crystal	system	method	remark	result
(101)-oriented alpha-cristobalite SiO2 with 4.9 Q3 Si-OH surface sites per nm²	band of the C-H stretch of CH bonded to two C and O (one mode per cell) at the reacting site after the step O-SiMe3* + AlMe2(OiPr) → O-AlMe(OiPr)* + SiMe4 (earlier: SiMe3(NMe2) binds at O-H and loses NMe2 as HNMe2), 1.6 nm² per periodic cell	DFT-PBEsol	not checked against measurements; the product may have lower forms	absolute IR intensity A per cell (E-field perpendicular to the surface) 4.2 km/mol
β-Si3N4(0001) slab covered with 6.0 F/nm² and 6.0 NH/nm²	etch step (*N)2(*NH)SiF + HF(g) + HF(g) → (*N)(*NH)SiF2 + *NH + HF(g) (HF breaking the Si-N back bond (to *N), with a second HF as the proton's relay), A_cell = 1.50 nm²	HSE06-D3(BJ)//r²SCAN+rVV10 with a ωB97M-V cluster correction	not checked against measurements	ΔE_ads of the co-adsorbed reactant pair (negative if favorable) -0.61 eV